Calculated properties

Formula	Symmetry	Case	Theory	Result
rutile molybdenum dioxide	-	O diffusion via vacancies, path: the easiest	r²SCAN+U on a learned potential's paths	diffusion barrier 1.16 eV
bcc tungsten	No. 229	N hopping between interstitial positions	DFT (r2SCAN)	E_mig for 3D diffusion 0.85 eV